DFT results

G0W0@r2SCAN gives Cd2HgS2Se (space group Cmc21) a G0W0 Fermi surface complexity factor for holes of 1.0, a G0W0 hole effective mass along the lightest direction of 0.87 m₀, a G0W0 hole effective mass along the heaviest direction of 1.21 m₀, an assured hole complexity factor (G0W0) of 1.0 and an assured G0W0 hole DOS effective mass of 1.03 m₀.
G0W0@r2SCAN gives 8H-CSi a G0W0 Fermi surface complexity factor for holes of 1.8, a G0W0 hole effective mass along the lightest direction of 1.14 m₀, a G0W0 hole effective mass along the heaviest direction of 1.40 m₀, an assured hole complexity factor (G0W0) of 1.8 and an assured G0W0 hole DOS effective mass of 1.79 m₀.
G0W0@r2SCAN predicts that Ca2GeS4 (space group Pnma) has a G0W0 Fermi surface complexity factor for holes of 1.1, a G0W0 hole effective mass along the lightest direction of 1.47 m₀, a G0W0 hole effective mass along the heaviest direction of 3.21 m₀, an assured hole complexity factor (G0W0) of 1.0 and an assured G0W0 hole DOS effective mass of 1.78 m₀.
G0W0@r2SCAN gives InAlO3 (space group R-3) a G0W0 Fermi surface complexity factor for holes of 6.7, a G0W0 hole effective mass along the lightest direction of 1.64 m₀, a G0W0 hole effective mass along the heaviest direction of 2.90 m₀, an assured hole complexity factor (G0W0) of 6.7 and an assured G0W0 hole DOS effective mass of 8.20 m₀.